Calculated properties

## NiSi2 (Fm-3m), Ti on Si's site
GGA-PBEsol results
remark: not checked against measurements; the real crystal may never be dilute in its defects
formation energy relative to that of Ti's most stable site (extreme Ni-rich limit, where a native defect costs no energy): 0.11 eV
formation energy relative to that of Ti's most stable site (extreme Si-rich limit, where a native defect costs no energy): 0.82 eV
formation energy relative to that of Ti's most stable site (chemical potentials midway between their two extremes): 0.46 eV